| Compound | Symmetry | Case | Theory | Remark | Result |
|---|---|---|---|---|---|
| ZB ZnO:Li (Li on 8.33% of cation sites, compensating V_O on 4.17% of O sites) | - | stress-free, one quasi-random Zn44Li4O46 cell | HSE06 on r2SCAN+rVV10 geometries | not checked against measurements | valence band edge relative to the wurtzite VBM, with levels aligned at the anions -0.01 eV; CBO with respect to the wurtzite phase (anion-aligned, positive if higher than in wurtzite) -0.08 eV |
| zinc-blende Si0.5Ge0.5 | - | Ni_Si, an ordered alloy, charge -2, spin 1, about C3v symmetry, nucleus: Si with 4 Ge at 2.40 to 2.41 Å, 3.87 Å from the atom with the most spin, mean of 6 alike | r2SCAN on HSE06 geometries | the isotropic part lacks core polarization | ²⁹Si isotropic hyperfine coupling constant -15.8 MHz; axial component b of the ²⁹Si hyperfine tensor (A∥ = a + 2b) -1.64 MHz |
| Sn_W + H adatom pair in a suspended 2H-WS2 monolayer | - | - | DFT-HSE06 | the same atoms are lower as another defect; not checked against measurements | formation energy when neutral (from α-Sn, H2 gas and bcc W) 5.89 eV |
| a-Ga-Zn-O (cation ratio Ga:Zn = 1:2) | - | O atom (neighbours Ga at 1.92 Å (which has 4 O), Ga at 1.93 Å (4 O), Zn at 1.94 Å (3 O); 2.93 Å from the defect) at an O vacancy holding one H (charge +1; as H on metal; the missing O was bonded to 1 Ga and 3 Zn; nearest metals Ga at 1.9 Å, Zn at 2.0 Å, Zn at 2.5 Å, Zn at 2.6 Å and Zn at 3.5 Å) | HSE06 ΔSCF on r2SCAN geometries | not checked against measurements; a learned potential made the glass; without the cell's charged background, about 0.2 eV higher per unit of positive charge | ΔBE(O 1s) relative to the O mean in the defect-free film 0.32 eV |
| amorphous In-Ga oxide (In:Ga = 1:2) | - | O atom (bonded to 2 In and 2 Ga at 1.86 to 2.62 Å), defect-free, quenched sample 3 | r2SCAN with semicore states | such values missed their lab check; a learned potential made the glass | nuclear quadrupole coupling constant C_Q of ¹⁷O -2.74 MHz |
| clean Cu(100) surface | - | Cl atom (bonded to 4 Cu of the surface; one of 2 alike) of reacted Cl2 (split into 2 × Cl (on Cu)), coverage 0.99 per nm² | RPBE ΔSCF on r2SCAN+rVV10 geometries | other products may be lower | binding energy of the Cl 2p3/2 photoemission line (zero at the Fermi level, calibrated using one measured line) 198.75 eV |
| reaction AlH3(N(CH3)3)* → AlH3* + N(CH3)3* on Al-terminated Al3Ta(110) precovered with 17.9 Ta per nm² | - | 1.4 nm² cell | harmonic transition-state theory on r2SCAN+rVV10//rev-vdW-DF2 | the same calculation in rev-vdW-DF2 missed its lab check on clean surfaces' barriers; a bond is so stretched that an adsorbate may be little more than its pieces; an adsorbed state may be short-lived; it may split as it lands; may be too fast, as any rise to the separated fragments isn't counted; further bonds break past the saddle | log10(k_f/s⁻¹) at 200 °C 4.4; log10(k_f/s⁻¹) at 300 °C 5.9; log10(k_f/s⁻¹) at 400 °C 7.0 |
| formation of 2 NH2* from N2H4* on Mo(321) with acac preadsorbed at an areal density of 1.8 nm⁻² | - | 1.67 nm² cell, acac: acetylacetonate | harmonic transition-state theory on optB88-vdW//rev-vdW-DF2 | the same calculation in rev-vdW-DF2 missed its lab check on clean surfaces' barriers; the layer has a lower arrangement that the search missed; any barrier to entering the layer is left out | log10 of the reactive sticking coefficient at 300 °C, neglecting site blocking by the layer 0.0 |
| HCl-dosed m-WO3(001), initially clean, at an uptake of 1.8 HCl nm⁻² | - | removal of one surface atom as H2O(g), 1.08 nm² cell | rev-vdW-DF2//r2SCAN+rVV10 | not checked against measurements; an upper bound | removal energy of the most easily removed site found, with surface species providing any ligands 1.23 eV |
| lone Co atom adsorbed on Ir(111) with both in-plane lattice constants expanded by 1.5% | - | - | DFT-PBEsol | the same calculation in r2SCAN+rVV10 missed its lab check on metal adatoms | E_ad, free-atom reference (negative for exothermic adsorption) -4.787 eV |
| ordered In0.5Al0.5P | P-4m2 | Sb_In | r2SCAN with HSE06 band edges | - | (+1/+2) level relative to the valence band maximum 0.90 eV; (+1/+2) level's depth below the conduction band minimum 1.37 eV; (0/+1) level relative to the valence band maximum 1.34 eV; (0/+1) level's depth below the conduction band minimum 0.93 eV; (-1/0) level relative to the valence band maximum 2.15 eV; (-1/0) level's depth below the conduction band minimum 0.12 eV |
| β-Si3N4(0001) terminated with 6.0 NH2 and 6.0 NH groups per nm² | - | reaction N-H* + Si(OMe)4 → N-Si(OMe)3* + MeOH (first ligand exchange), 1.50 nm² cell | r2SCAN+rVV10 | not checked against measurements | adsorption energy E_ads of the reactant (negative = exothermic) -0.70 eV; final-state energy with the by-product desorbed, referenced to the isolated reactants -0.08 eV; reaction energy from separated reactants to separated products at the most favorable site found -0.14 eV; ΔE (separated reactants → adsorbed products, before desorption) -0.33 eV; energy required to desorb the gaseous product 0.25 eV |
| h-boron nitride | - | O_N-B_N complex, at the measured lattice, charge -1 | DFT-r2SCAN | such values missed their lab check | N 1s ΔBE (initial state, defective minus perfect crystal, 2-atom average at 2.2 Å from the defect center) -0.75 eV; initial-state N 1s core-level shift ΔE_B with respect to the perfect crystal for the atom at 2.9 Å from the defect centre -1.63 eV; N 1s ΔBE (initial state, defective minus perfect crystal, 2-atom average at 3.3 Å from the defect center) -0.11 eV; initial-state N 1s ΔBE referenced to the defect-free host (1 atom, distance to defect center 3.4 Å, algebraic minimum over 2 nonequivalent sites at that distance) -1.65 eV; initial-state N 1s core-level binding energy shift relative to the pristine crystal, averaged over 2 atoms at 3.4 Å from the defect center (higher value of 2 inequivalent site types at that distance) -1.19 eV; initial-state N 1s ΔBE referenced to the defect-free host (1 atom, distance to defect center 3.8 Å, algebraic minimum over 2 nonequivalent sites at that distance) -1.24 eV |
| fluorine interstitial in the subsurface region of ZrSi2(021) (Si-terminated) | - | axes c < a < b, the most weakly bound atom of an adsorbed layer of 9.8 F atoms/nm² (6 per cell), with the others left on the surface, most stable site 2.58 to 5.16 Å deep | rev-vdW-DF2 | - | F height above the topmost atoms of the clean surface -3.97 Å; F–Si nearest-neighbour distance 1.77 Å; F–Zr nearest-neighbour distance 2.19 Å; distance from F to its nearest F neighbor in the adlayer 4.74 Å; AIM atomic charge q_F -0.95 e |
| Sn-O bond-breaking step in wet etching of SnO (modeled by the Sn(OH)-OSnOH cluster) by liquid water | - | 3 further explicit waters, in pure water, hydrolysis | LC-ωPBE-D3(BJ)/SMD//B3LYP-D4 | this method missed its lab check; the change with temperature is unreliable; rough, as its top isn't a saddle; the metal has fewer neighbors than in many solids, so may react far more easily than its film; the metal may hold too few waters; ωB97M-V's barriers on metals are below measured ones; forms with a further bridge, which can be much lower, were left out | log10 of the per-bond transition state theory rate in s⁻¹ at 80 °C in pure H2O 9.8; log10 of the per-bond transition state theory rate in s⁻¹ at 160 °C in pure H2O 10.5 |
| amorphous In-Ga oxide (In:Ga = 1:5) | - | O atom (bonded to 3 Ga; 2.45 Å from the defect) at an O vacancy with two H 4.2 and 7.2 Å away (charge +2; as one H on metal and a hydroxyl; the missing O was bonded to 3 Ga; the metals nearest to the vacant site are Ga at 1.9 Å, Ga at 2.2 Å, Ga at 2.3 Å, Ga at 3.0 Å and Ga at 3.0 Å) | HSE06 on r2SCAN geometries | such values missed their lab check; a learned potential made the glass | nuclear quadrupole coupling constant C_Q of ¹⁷O 4.94 MHz |